Simulation summary

We ran r2SCAN ΔSCF on r2SCAN+rVV10 geometries on a surface N atom (bonded to 2 Si, and to C of the adsorbate; 0.3 Å below the adsorbate-free surface's top heavy atom) beside reacted dicobalt hexacarbonyl tert-butylacetylene (split into C12H9Co2O6 (on N and Si) and H (on N)) on bare (0001) β-Si3N4 (adsorbed at an areal density of 0.67/nm²) (remark: its lab check passed, but had no case like this; the surface is metastable, as it has a lower form; other products may be lower) and found that its N 1s binding energy (referenced to the vacuum level of the adsorbate-free surface, calibrated to one measured line) is 403.47 eV, its XPS chemical shift of N 1s from the substrate component is 0.83 eV, its N 1s CLS in the initial-state approximation, relative to the substrate peak is 0.83 eV and its final-state (screening) contribution to the N 1s binding energy shift from the substrate line is 0.00 eV.
When an N atom (in C4H12N2Zr; bonded to 2 C and Zr, and to Ga of the surface) of the adsorbed product of the step O-H* + O-Zr(NMe2)3* → (O)2Zr(NMe2)2* + HNMe2 (earlier: Zr(NMe2)4 binds at O-H and loses NMe2 as HNMe2) on a-InGaZnO4 (6.9 OH/nm²) (adsorbed at an areal density of 0.86/nm²) is calculated with r2SCAN ΔSCF on r2SCAN+rVV10 geometries (remark: its lab check passed, but had no case like this; one small patch, and a learned potential made the glass; the surface is metastable, as it has a lower form; the product may have lower forms), the N 1s binding energy (referenced to the vacuum level of the adsorbate-free surface, calibrated to one measured line) is 403.15 eV.
When a surface N atom (bonded to 4 Ta, and to Sn of the adsorbate; 0.3 Å above the adsorbate-free surface's top heavy atom) beside intact adsorbed Sn(NMe2)4 on clean (100) facet of the cubic polymorph of TaN (distorted structure) (adsorbed at an areal density of 0.65/nm²) is calculated with PBEsol ΔSCF on r2SCAN+rVV10 geometries (remark: its lab check passed, but had no case like this; the thin slab distorts; the surface is metastable, as it has a lower form; the slab is probably too thin, so it may be 0.4 eV off; at best metastable, as a reacted form is lower), the E_B(N 1s) (E_F = 0, calibrated to one experimental line) is 398.12 eV and the XPS chemical shift of N 1s from the substrate component is -0.52 eV.
When an N atom (in C6H18N3Zr; bonded to 2 C and Zr; one of 3 alike) of the adsorbed product of the step O-H* + Zr(NMe2)4 → O-Zr(NMe2)3* + HNMe2 on a-HfO2 (6.7 OH/nm²) (adsorbed at an areal density of 0.84/nm²) is calculated with PBEsol ΔSCF on r2SCAN+rVV10 geometries (remark: its lab check passed, but had no case like this; one small patch, and a learned potential made the glass; the product may have lower forms), the N 1s binding energy (referenced to the vacuum level of the adsorbate-free surface, calibrated to one measured line) is 401.98 eV.